Simulation summary

| Compound | Symmetry | Method | Result |
|---|---|---|---|
| Li5Mg3MoO8F | P1, no. 1 | r2SCAN meta-GGA | calculated smallest direct band-gap energy E_g,dir 2.38 eV |
| CdSbO2F | P4/nmm, no. 129 | r2SCAN meta-GGA | formation energy per atom -1.69 eV/atom |
| NiFeVO4 | Pnma, no. 62 | r²SCAN+U | formation energy per atom -1.79 eV/atom |
| Fe2Co4BeB2 | I4/mcm, no. 140 | r2SCAN meta-GGA | magnetic moment per atom 1.21 μB/atom |